Calculations on Ba2In [I4/mmm] with r2SCAN yield a L* value of 76, an a* of -3, a CIE 1976 b* coordinate of 12 and a C* value in CIELAB color space of 12.
Calculations on CaSnGe [Cmcm] with r2SCAN yield a L* value of 82, an a* of -1, a CIE 1976 b* coordinate of 11 and a C* value in CIELAB color space of 11.
Calculations on La5CTe4 [I4] with r²SCAN+rVV10 yield a L* value of 56, an a* of 0.00, a CIE 1976 b* coordinate of -3 and a C* value in CIELAB color space of 3.
With r2SCAN, we obtain for ScZrInGa [P4mm] a L* value of 76, an a* of 0.00, a CIE 1976 b* coordinate of 1 and a C* value in CIELAB color space of 1.
Calculations on La2PdIn [P4/mmm] with r2SCAN yield a L* value of 80, an a* of -1, a CIE 1976 b* coordinate of 3 and a C* value in CIELAB color space of 3.
With r2SCAN, we obtain for Mg3Zr [P4/nmm] a L* value of 92, an a* of -2, a CIE 1976 b* coordinate of 3 and a C* value in CIELAB color space of 3.
Calculations on AlP3 [R-3m] with r2SCAN yield a L* value of 75, an a* of 1, a CIE 1976 b* coordinate of -4 and a C* value in CIELAB color space of 4.
With r2SCAN, we obtain for YRh5SnP2 [P4/mmm] a L* value of 85, an a* of -3, a CIE 1976 b* coordinate of 11 and a C* value in CIELAB color space of 11.